Within HSE06 on r2SCAN geometries, a single Ir impurity atom in fluorosilicate glass (FSG) (SiOF) with 7% F (Fermi level at the middle of the band gap) (remark: not checked against measurements; the glass is a bond-switching model) is found to have a most stable charge state of 0.00 e.
a coherent epitaxial Os film on Ru(0001) was studied in r2SCAN+rVV10, where its biaxial misfit strain (positive if stretched) (against its own hcp (0001)) equals -1.2 %.
Within DD-PBE0 on HSE06 geometries, the (V_Si + O_C) complex in 3C-SiC (F-43m, cubic) (3C polytype, charge -1, spin 1/2, about Cs symmetry, nucleus: Si with 4 C at 1.83 to 1.91 Å, 1.83 Å from the atom with the most spin, mean of 2 alike) is found to have a net spin on the atom (in its Voronoi cell) of 0.011 electrons.
Within ωB97X-D3(BJ), gaseous InF3(PMe3)⁺ (doublet, in loosely held pieces, cation of: trifluoro(trimethylphosphine)indium) is found to have a shortest In-F distance of 1.891 Å and a In-P distance of 3.700 Å.
Within r2SCAN+rVV10, the reaction Cl* + BuSH → SBu* + HCl (BuSH = butanethiol) on β-Si3N4(0001) slab with surface densities of 6.0 nm⁻² for Cl and 6.0 nm⁻² for NH (1.50 nm² surface unit cell) is found to have a length of the new S-Si bond in the product of 2.15 Å.
SiH(NMe2)3 adsorbed on Ge(100)-(2×1), with one H on each dimer atom (undissociated, 0.78 molecules/nm²) was studied in r2SCAN+rVV10 (remark: not checked against measurements), where its adsorption energy (negative if bound) equals -0.62 eV.
Within RPBE-D3//r2SCAN+rVV10, acetic acid adsorbed on amorphous SiO2 with 4.1 OH per nm² (undissociated, 0.69 molecules/nm²) (remark: the same calculation in r2SCAN+rVV10 missed its lab check; one small patch, and a learned potential made the glass; the surface is metastable, as it has a lower form) is found to have an adsorption energy (negative if bound) of -0.98 eV.
An O_i center in monoclinic HfO2 (spin-1/2 center with charge +1 and roughly C1 symmetry) was studied in r2SCAN on HSE06 geometries, where its net spin on all the Hf atoms equals -0.02 electrons and its net spin on all the O atoms equals 1.02 electrons.
Ni segregant at the Σ3 (111)[1-10] STGB in bcc Mo (solute coverage of one atom per 0.69 nm²) was studied in RPBE (remark: the same calculation in r2SCAN missed its lab check), where its segregation energy from a substitutional site in bulk Mo (negative if bound) (most stable site) equals -1.35 eV.
cyclo-CH2CH2CH2CH2CH2CH2CH2CH adsorbed on Ru(0001) was studied in rev-vdW-DF2, where its shortest bond from adsorbate C to surface Ru equals 2.17 Å, its shortest bond from adsorbate H to surface Ru equals 1.95 Å, its longest C-H bond length within the adsorbate equals 1.17 Å and its longest C-C bond length within the adsorbate equals 1.55 Å.
Within LAK ΔSCF on r2SCAN geometries, a Ga atom (neighbours O at 1.82, 1.87 and 1.88 Å; H at 1.53 Å; nearest metal Ga at 3.02 Å; 1.53 Å from the defect) at an O vacancy holding one H (charge -1; as H on metal; the missing O was bonded to 1 In and 2 Ga; nearest metals Ga at 1.6 Å, In at 1.6 Å, Ga at 2.2 Å, In at 3.1 Å and Ga at 3.6 Å) in a-InGaZnO4 model prepared by cooling at 3 K/ps (remark: not checked against measurements; a learned potential made the glass; metals trap two of the electrons, and in HSE06 such forms are almost never as stable as charge +1; without the cell's charged background, about 0.2 eV higher per unit of positive charge) is found to have a core-level Ga 2p binding-energy shift (relative to its element's mean in the defect-free film) of -0.64 eV.
Within PBEsol on r2SCAN geometries, glide on (01-10) with slip vector 1/3[2-1-10] in titanium aluminum nitride Ti2AlN (P63/mmc, hexagonal) (interplanar spacing 0.86 Å at the slip plane) (remark: not checked against measurements) is found to have a unstable stacking fault energy (relaxed only along the normal) of 3100 mJ/m².